{"compound": "cubic Sc3MoN4", "space_group": "I-43m", "method": "r2SCAN+rVV10", "density [g/cm³]": 5.50, "energy above competing phases [meV/atom]": -37, "cohesive energy [eV/atom]": 6.61}
{"compound": "monoclinic Hf2NbC2", "space_group": "C2/c", "system": "interstitial C", "method": "r²SCAN", "binding energy of one added C atom [eV]": 2.14, "volume that one added C atom takes up [Å³]": -0.4, "change of the cell's net moment with one C atom added [μB]": 0.00}
{"compound": "cubic TbIG", "space_group": "Ia-3d", "method": "r2SCAN+U", "remark": "4f levels left out", "calculated least direct gap [eV]": 2.32}
{"compound": "monoclinic BiTeSe4", "space_group": "P2/m", "method": "r2SCAN+rVV10", "volume [Å³ per atom]": 28}
{"compound": "hexagonal RbHgAs(11-23) slab", "space_group": "P63/mmc", "method": "r2SCAN+rVV10", "remark": "perhaps lowered by a distortion", "surface energy [J/m²]": 0.4}
{"compound": "cubic Sc4Ge3(100) slab", "space_group": "I-43d", "method": "r²SCAN", "remark": "on the second side of (100), N next to Sc, H to Ge and Sc", "barrier to splitting adsorbed NH3 in r2SCAN [eV]": 0.88, "energy of NH3's fragments side by side in r2SCAN [eV]": -1.73, "transition-state energy for splitting NH3 in r2SCAN [eV]": -0.529}
{"compound": "triclinic Mg8Ge7SiAs12P4", "space_group": "P1", "method": "r2SCANh", "volume [Å³ per atom]": 24}
{"compound": "Sc3ZrO", "space_group": "P63/mmc", "method": "r²SCAN", "formation energy [eV per atom]": -1.2}